1. Sr2CaBN3 (#123): Boltzmann equation in r2SCAN mean phonon Γ/ω at 300 K (r2SCAN BTE) 16.52 %
2. AsSe2 (#5): Boltzmann equation in r2SCAN+rVV10 (remark: relaxed again to a volume 8% smaller than its try's) mean phonon Γ/ω at 300 K (r2SCAN BTE) 2.27 %
3. Y4Ga2O (#139), temperature: 300: Boltzmann equation in r2SCAN mean phonon Γ/ω at 300 K (r2SCAN BTE) 22.18 %
4. EuBr2 (#225): Boltzmann equation in r2SCAN mean phonon Γ/ω at 300 K (r2SCAN BTE) 8.77 %
5. LiYTe2 (#166), temperature: 300: Boltzmann equation in r2SCAN mean phonon Γ/ω at 300 K (r2SCAN BTE) 28.40 %
6. Y2Ge2O7 (P41212), temperature: 300: Boltzmann equation in r2SCAN mean phonon Γ/ω at 300 K (r2SCAN BTE) 1.90 %, proportion of κL due to wave-like phonon tunnelling at 300 K (Boltzmann equation, r2SCAN) 14.00 %
7. AuInTe2 (I-42d): Boltzmann equation in r2SCAN mean phonon Γ/ω at 300 K (r2SCAN BTE) 9.56 %
8. Na6OTe2 (#225), temperature: 300, grain: 20: Boltzmann equation in r2SCAN mean phonon Γ/ω at 300 K (r2SCAN BTE) 33.99 %
9. Sc3AuO (#74), temperature: 300: Boltzmann equation in r2SCAN+rVV10 mean phonon Γ/ω at 300 K (r2SCAN BTE) 1.37 %, proportion of κL due to wave-like phonon tunnelling at 300 K (Boltzmann equation, r2SCAN) 3.92 %
10. MnGe2Se4 (#62), temperature: 300: Boltzmann equation in r2SCAN mean phonon Γ/ω at 300 K (r2SCAN BTE) 5.52 %, proportion of κL due to wave-like phonon tunnelling at 300 K (Boltzmann equation, r2SCAN) 35.31 %
11. Mg2Al4Ge5O18 (#66): Boltzmann equation in r2SCAN mean phonon Γ/ω at 300 K (r2SCAN BTE) 11.78 %
12. KInBr4 (#52): Boltzmann equation in r2SCAN+rVV10 mean phonon Γ/ω at 300 K (r2SCAN BTE) 9.29 %
13. Na4CuO3 (#9), temperature: 300: Boltzmann equation in r2SCAN mean phonon Γ/ω at 300 K (r2SCAN BTE) 7.03 %, proportion of κL due to wave-like phonon tunnelling at 300 K (Boltzmann equation, r2SCAN) 50.23 %
14. Li2CdCl4 (#74): Boltzmann equation in r2SCAN mean phonon Γ/ω at 300 K (r2SCAN BTE) 10.03 %
15. Cd2FeSbO6 (#14), temperature: 300: Boltzmann equation in r2SCAN mean phonon Γ/ω at 300 K (r2SCAN BTE) 3.19 %, proportion of κL due to wave-like phonon tunnelling at 300 K (Boltzmann equation, r2SCAN) 13.13 %
16. BaPbHf2O6 (#146), temperature: 300: Boltzmann equation in r2SCAN mean phonon Γ/ω at 300 K (r2SCAN BTE) 9.29 %
17. Y4NiMnCr2O12 (P-1), temperature: 300: Boltzmann equation in r2SCAN mean phonon Γ/ω at 300 K (r2SCAN BTE) 1.50 %, proportion of κL due to wave-like phonon tunnelling at 300 K (Boltzmann equation, r2SCAN) 5.31 %
18. B1 PbSe: Boltzmann equation in r2SCAN mean phonon Γ/ω at 300 K (r2SCAN BTE) 13.98 %
19. Mn7F16 (R-3): Boltzmann equation in r2SCAN mean phonon Γ/ω at 300 K (r2SCAN BTE) 13.85 %
20. NaLiMgCl4 (#74): Boltzmann equation in r2SCAN mean phonon Γ/ω at 300 K (r2SCAN BTE) 19.45 %
21. chalcopyrite CuInSe2, temperature: 300: Boltzmann equation in r2SCAN mean phonon Γ/ω at 300 K (r2SCAN BTE) 3.23 %, proportion of κL due to wave-like phonon tunnelling at 300 K (Boltzmann equation, r2SCAN) 1.88 %
22. Li2Sn2Se3 (#166), temperature: 300: Boltzmann equation in r2SCAN+rVV10 mean phonon Γ/ω at 300 K (r2SCAN BTE) 13.74 %
23. ordered HgTe0.75Se0.25 (#31): Boltzmann equation in r2SCAN+rVV10 mean phonon Γ/ω at 300 K (r2SCAN BTE) 17.52 %
24. Tl4SnSe4 (#14): Boltzmann equation in r2SCAN+rVV10 mean phonon Γ/ω at 300 K (r2SCAN BTE) 8.62 %